Crystal; System; Theory; Remark; Result
amorphous In-Ga oxide (In:Ga = 1:1); O atom (bonded to 1 In and 2 Ga at 1.85 to 2.29 Å), defect-free, quenched sample 5; HSE06 on r2SCAN geometries; "such values missed their lab check; a learned potential made the glass"; oxygen-17 quadrupolar coupling C_Q 5.78 MHz
a-In-Ga-O (cation ratio In:Ga = 1:5); O atom (bonded to 1 In and 2 Ga at 1.91 to 2.16 Å), non-defective cell, melt-quench realization 8; HSE06 on r2SCAN geometries; "such values missed their lab check; a learned potential made the glass"; oxygen-17 quadrupolar coupling C_Q 5.49 MHz
amorphous In-Ga-Zn oxide (In:Ga:Zn = 2:3:1); "O atom (bonded to 1 In, 1 Ga and 1 Zn; 3.11 Å from the defect) at an O vacancy holding one H (charge +1; as H on metal; the missing O was bonded to 2 In, 1 Ga and 1 Zn; nearest metals Ga at 2.1 Å, In at 2.2 Å, Zn at 2.3 Å, In at 2.9 Å and Ga at 3.5 Å)"; LAK on r2SCAN geometries; "such values missed their lab check; a learned potential made the glass"; oxygen-17 quadrupolar coupling C_Q 4.34 MHz
amorphous In-Ga-Zn-O (In:Ga:Zn = 1:1:2); "O atom (bonded to 3 Zn; to 1 In and 3 Zn without the defect; 3.08 Å from the defect) at an O vacancy with one H 3.4 Å away (charge -1; as H on metal; the missing O was bonded to 1 Ga and 3 Zn; the metals nearest to the vacant site are Zn at 1.5 Å, Ga at 1.6 Å, Zn at 2.8 Å, Zn at 3.3 Å and Zn at 3.4 Å)"; r2SCAN; "such values missed their lab check; a learned potential made the glass; metals trap two of the electrons, and in HSE06 such forms are almost never as stable as charge +1"; "oxygen-17 quadrupolar coupling C_Q 4.67 MHz; ηQ 0.42"
amorphous In-Ga-Zn oxide (In:Ga:Zn = 5:1:6); "O atom (bonded to 3 In and 1 Zn; 3.27 Å from the defect) at an O vacancy with one H 2.6 Å away (charge -1; as H on metal; the missing O was bonded to 2 In and 2 Zn; the metals nearest to the vacant site are In at 1.6 Å, In at 1.9 Å, Zn at 2.6 Å, Zn at 2.7 Å and Zn at 2.9 Å)"; HSE06 on r2SCAN geometries; "such values missed their lab check; a learned potential made the glass; it may ionize in a larger cell; metals trap two of the electrons, and in HSE06 such forms are almost never as stable as charge +1"; oxygen-17 quadrupolar coupling C_Q 3.17 MHz
a-In-Zn-O (cation ratio In:Zn = 2:1); "O atom (bonded to 3 In and 1 Zn; 2.80 Å from the defect) at an O vacancy (charge 0; the missing O was bonded to 3 In; nearest metals In at 1.7 Å, In at 2.1 Å, In at 3.4 Å, In at 3.6 Å and In at 3.8 Å)"; r2SCAN; "such values missed their lab check; a learned potential made the glass; it may ionize in a larger cell; the sign means little, as η is near 1"; "oxygen-17 quadrupolar coupling C_Q -2.30 MHz; ηQ 0.93"
amorphous In-Ga-Zn-O (In:Ga:Zn = 3:2:1); "O atom (bonded to 3 In; 2.82 Å from the defect) at an O vacancy holding one H (charge -1; as H on metal; the missing O was bonded to 4 In; nearest metals In at 1.9 Å, In at 2.1 Å, In at 2.4 Å, In at 2.9 Å and Ga at 3.5 Å)"; HSE06 on r2SCAN geometries; "such values missed their lab check; a learned potential made the glass; it may ionize in a larger cell; metals trap two of the electrons, and in HSE06 such forms are almost never as stable as charge +1"; oxygen-17 quadrupolar coupling C_Q 4.48 MHz
a-In-Ga-O (cation ratio In:Ga = 2:1); "O atom (bonded to 2 In and 1 Ga; 2.75 Å from the defect) at an O vacancy holding one H (charge +1; as H on metal; the missing O was bonded to 2 In and 1 Ga; nearest metals In at 1.9 Å, Ga at 2.0 Å, In at 2.5 Å, In at 3.4 Å and In at 3.4 Å)"; HSE06 on r2SCAN geometries; "such values missed their lab check; a learned potential made the glass"; oxygen-17 quadrupolar coupling C_Q 4.44 MHz
amorphous In-Zn oxide (In:Zn = 1:5); "O atom (bonded to 1 In and 3 Zn; 3.69 Å from the defect) at interstitial H (charge -1; as a hydroxyl; nearest metals Zn at 2.4 Å, Zn at 2.4 Å, Zn at 2.7 Å, Zn at 2.7 Å and Zn at 3.0 Å)"; LAK on r2SCAN geometries; "such values missed their lab check; a learned potential made the glass; it may ionize in a larger cell; metals trap two of the electrons, and in HSE06 such forms are almost never as stable as charge +1; includes a lasting rearrangement of the glass"; oxygen-17 quadrupolar coupling C_Q 3.43 MHz
amorphous In-Ga-Zn-O (In:Ga:Zn = 1:4:1); "O atom (bonded to 2 In and 1 Ga; 3.34 Å from the defect) at an O vacancy holding one H (charge +1; as H on metal; the missing O was bonded to 1 In and 2 Ga; nearest metals Ga at 1.8 Å, Ga at 1.9 Å, In at 2.4 Å, Ga at 3.2 Å and Ga at 3.5 Å)"; r2SCAN; "such values missed their lab check; a learned potential made the glass"; "oxygen-17 quadrupolar coupling C_Q 5.39 MHz; ηQ 0.21"
amorphous In-Ga-Zn oxide (In:Ga:Zn = 1:3:6); "O atom (bonded to 1 Ga and 3 Zn; 2.92 Å from the defect) at an O vacancy (charge 0; the missing O was bonded to 2 Ga and 1 Zn; nearest metals Ga at 1.5 Å, Ga at 1.6 Å, Zn at 2.4 Å, Ga at 3.3 Å and Zn at 3.5 Å)"; LAK on r2SCAN geometries; "such values missed their lab check; a learned potential made the glass"; oxygen-17 quadrupolar coupling C_Q 2.56 MHz
a-In-Ga-O (cation ratio In:Ga = 1:2); "O atom (bonded to 3 In and 1 Ga; 3.98 Å from the defect) at interstitial H (charge -1; as H on metal; nearest metals Ga at 1.8 Å, In at 2.0 Å, In at 2.7 Å, Ga at 3.2 Å and In at 3.4 Å)"; LAK on r2SCAN geometries; "such values missed their lab check; a learned potential made the glass; usually not the lowest form at this charge"; oxygen-17 quadrupolar coupling C_Q 2.84 MHz